Simulation summary

Calculations on Cu(acac)2 adsorbed on Al-terminated θ-CuAl2(001) precovered with 5.5 C2H5 per nm² (1.83 nm² cell, acac: acetylacetonate) with rev-vdW-DF2 (remark: the surface itself rearranges; it may split as it lands) yield a net Bader charge on the adsorbate of 0.00 e, a work function change on adsorption of -0.06 eV and a highest harmonic wavenumber of the adsorbate of 3107 cm-1. With rev-vdW-DF2, we obtain for ScCl₂ on the Al/Sc-terminated (111) surface of Al₃Sc a net Bader charge on the adsorbate of -0.06 e, a work function change on adsorption (one adsorbate per 1.16 nm²) of -0.07 eV and a highest harmonic wavenumber of the adsorbate of 313 cm-1. Calculations on W(CH3)Br adsorbed on W(110) with rev-vdW-DF2 yield a net Bader charge on the adsorbate of -0.52 e, a work function change on adsorption (one adsorbate per 1.14 nm²) of -0.53 eV and a highest harmonic wavenumber of the adsorbate of 2943 cm-1. With r2SCAN+rVV10, we obtain for W(CO)₆ on an a-InGaZnO₄ surface with an OH density of 6.9 nm⁻² (molecularly adsorbed at 0.86 per nm²) (remark: one small patch, and a learned potential made the glass; the surface is metastable, as it has a lower form) a net Bader charge on the adsorbate of -0.03 e and a vacuum level shift on adsorption of 0.19 eV. With r2SCAN+rVV10, we obtain for H2O adsorbed on fluorinated monoclinic HfO2(-111), with 18.3 F per nm² (coverage 0.76 per nm², intact) (remark: the surface is metastable, as it has a lower form; a bond of the surface opens) a net Bader charge on the adsorbate of 0.07 e and a vacuum level shift on adsorption of -0.34 eV. With r2SCAN+rVV10, we obtain for BF₃ on the fully Si–H terminated 4H-SiC(0001) surface (molecularly adsorbed at 1.02 per nm²) a net Bader charge on the adsorbate of -0.03 e and a vacuum level shift on adsorption of 0.07 eV. With r2SCAN+rVV10, we obtain for SiHMe3 adsorbed on hydroxylated hexagonal La2O3(0001), with 10.0 OH per nm² (coverage 0.83 per nm², intact) (remark: one of several forms of this termination; the surface is metastable, as it has a lower form) a net Bader charge on the adsorbate of -0.02 e and a vacuum level shift on adsorption of -0.10 eV. Calculations on Al(NMe2)3 adsorbed on Si(100)-(2×1), with one OH and one H on each dimer, and every OH on the same side of the row (molecularly adsorbed at 0.85 per nm²) with r2SCAN+rVV10 (remark: at best metastable, as a reacted form is lower in r2SCAN+rVV10) yield a net Bader charge on the adsorbate of 0.13 e and a vacuum level shift on adsorption of 0.29 eV. With r2SCAN+rVV10, we obtain for propene adsorbed on α-cristobalite SiO2(101) with 4.9 single silanols per nm² (molecularly adsorbed at 0.61 per nm²) a net Bader charge on the adsorbate of 0.05 e and a vacuum level shift on adsorption of -0.14 eV. Calculations on Ni(CH₃N(CH₃)CH₂CHN(CH₃)CH₃) adsorbed at the (111) face of NiSi₂ with Si termination with rev-vdW-DF2 yield a net Bader charge on the adsorbate of -0.68 e, a work function change on adsorption (one adsorbate per 1.15 nm²) of -1.63 eV and a highest harmonic wavenumber of the adsorbate of 3038 cm-1. With rev-vdW-DF2, we obtain for AlClI3 adsorbed on Al/Ir-terminated IrAl(110) (remark: a bond is so stretched that an adsorbate may be little more than its pieces; some starts fell apart, so it may be short-lived) a net Bader charge on the adsorbate of 0.20 e, a work function change on adsorption (one adsorbate per 1.02 nm²) of -0.08 eV and a highest harmonic wavenumber of the adsorbate of 472 cm-1. Calculations on Ti(CH3CH(CH3)O)4(NH) adsorbed on N/Ti-terminated TiN(100) with rev-vdW-DF2 yield a net Bader charge on the adsorbate of -1.38 e, a work function change on adsorption (one adsorbate per 1.34 nm²) of -0.25 eV and a highest harmonic wavenumber of the adsorbate of 3413 cm-1.